Computed values

Compound, Case, Theory, Shortest bond length between an C atom of the adsorbate and an Co atom of the surface [Å]
Co(0001) with adsorbed C₂H₂ and no other surface species or termination layer, "molecular adsorption, coverage 1.19 nm⁻²", vdW-DF2, 2.05